When the (100) surface of ZrNiGe2 in Pmn21 (7.9 Å film) is calculated with DFT (PBE), the surface energy per unit area is 1.22 J m-2.

We ran MACE-MPA-0 (machine-learned potential) on the (11-20) face of GeSi<sub>2</sub>C<sub>2</sub>Sn in P3m1 (5.3 Å thick) and found that its surface energy per unit area is 0.93 J m-2.

We ran SevenNet-l3i5 (machine-learned potential) on the (11-20) face of delafossite LaCuO<sub>2</sub> in R-3m (5.7 Å thick) and found that its surface energy per unit area is 0.77 J m-2.

We ran DFT (PBEsol) on the (11-20) surface of HfWN2 in P-6m2 (7.4 Å film) (remark: doubtful: it includes the strain energy of another functional's geometry) and found that its surface energy per unit area is 2.84 J m-2.

When the (001) face of Th2S3-type titanium(III) oxide in Pnma (4.1 Å thick) is calculated with DFT (PBE), the surface energy per unit area is 1.66 J m-2.

When the (010) face of thorium titanate in C2/m (3.8 Å thick) is calculated with MACE-MPA-0 (machine-learned potential), the surface energy per unit area is 0.62 J m-2.

We ran DFT (PBEsol) on the (111) face of L12-ordered Fe<sub>3</sub>Pt (4.2 Å thick) and found that its surface energy per unit area is 2.25 J m-2.

When the (11-20) face of zinc silicon nitride in R3m (7.7 Å thick) is calculated with SevenNet-0 (machine-learned potential), the surface energy per unit area is 0.95 J m-2.